{"compound": "Ru(0001) surface covered by disordered RuO₂ with 3.8 OH/nm² (Ru native-oxide model)", "system": "reaction [C5H7O2]* + Ru(tmm)(CO)3 → [C5H7O2]Ru(tmm)(CO)2* + CO (Ru(tmm)(CO)3 = tricarbonyl(trimethylenemethane)ruthenium) at a full inhibitor layer of acetylacetone (enol) (bound by Hacac + OH* → C5H7O2* + H2O; 2.5 per nm²), slab cell with a surface area of 1.57 nm²", "method": "r²SCAN+rVV10", "remark": "not checked against measurements; one patch of a glass that a learned potential made", "transition-state energy (relative to the separated reactants) [eV]": 0.63, "activation barrier (from the adsorbed state) [eV]": 1.61, "reaction energy (from the separated reactants to the adsorbed products) [eV]": 0.21, "reaction energy (from the separated reactants to the separated products) [eV]": 0.57}